| compound | symmetry | functional | result |
|---|---|---|---|
| V4Mn5Zn | P4/mmm | DFT-r2SCAN | elastic constant C11 171 GPa; elastic constant C12 60.4 GPa; elastic constant C13 45.3 GPa; elastic constant C33 235 GPa; elastic constant C44 82.8 GPa; elastic constant C66 93.1 GPa |
| two-layer pseudowollastonite (calcium metasilicate) | - | DFT-r2SCAN | elastic constant C44 68.6 GPa; elastic constant C55 71.9 GPa; elastic constant C66 47.5 GPa; elastic constant C15 -3.9 GPa; elastic constant C25 -3.0 GPa; elastic constant C35 5.6 GPa |
| orthorhombic K2PdP2S6 | Pnma | r²SCAN+rVV10 | elastic constant C44 10.3 GPa; elastic constant C55 13.1 GPa; elastic constant C66 6.5 GPa |
| orthorhombic Mg8RhIn2 | Immm | DFT-r2SCAN | elastic constant C44 27.5 GPa; elastic constant C55 17.9 GPa; elastic constant C66 44.5 GPa |
| tetragonal La3CuN3 | P4/mmm | DFT-r2SCAN | elastic constant C11 201 GPa; elastic constant C12 80.7 GPa; elastic constant C13 66.5 GPa; elastic constant C33 271 GPa; elastic constant C44 49.3 GPa; elastic constant C66 74.7 GPa |
| AgIn3As2Se2 | P-4m2 | r²SCAN+rVV10 | elastic constant C11 90.4 GPa; elastic constant C12 30.2 GPa; elastic constant C13 47.5 GPa; elastic constant C33 72.9 GPa; elastic constant C44 21.6 GPa; elastic constant C66 12.1 GPa |
| monoclinic Rh2PdPt6 | C2/m | DFT-r2SCAN | elastic constant C11 444 GPa; elastic constant C12 135 GPa; elastic constant C13 195 GPa; elastic constant C22 447 GPa; elastic constant C23 144 GPa; elastic constant C33 462 GPa |
| tetragonal La2YNi2B2N3 | I4/mmm | DFT-r2SCAN | elastic constant C11 244 GPa; elastic constant C12 115 GPa; elastic constant C13 133 GPa; elastic constant C33 185 GPa; elastic constant C44 92.4 GPa; elastic constant C66 102 GPa |